Computed values

orthorhombic LiAlH4 (lithium aluminum hydride) (Cmmm, #65) | r2SCAN+rVV10 | scattering efficiency of the strongest Raman line between 1500 and 3000 cm⁻¹ 731.9 10⁻⁹ per cm and steradian